{"compound": "adsorbate-free W(110)", "system": "Cl atom (bonded to 3 W of the surface; one of 3 alike) of reacted SiCl4 (split into ClSi (on W) and 3 × Cl (on W)), coverage 0.88 × 10¹⁴ cm⁻²", "method": "r2SCAN+rVV10", "remark": "other products may be lower", "shortest bond length Cl-W (to the surface) [Å]": 2.47, "longest bond length Cl-W (to the surface) [Å]": 2.61, "height above the adsorbate-free surface's top heavy atom [Å]": 1.9}